DFT results

compound & system & functional & average interatomic distance in the bonds that stretch [Å] \\
\hline
OH-terminated α-cristobalite SiO$_{2}$(101) with 4.9 single Si-OH groups per nm² & band of the O-H stretch of hydrogen-bonded OH bonded to Hf and Si (one mode per cell) at the reacting site before the step O-HfI3* + H2S → O-HfI2(SH)* + HI (earlier: HfI4 binds at O-H and loses I as HI), in-plane cell area of 1.6 nm² & DFT (PBEsol) & 1.002 \\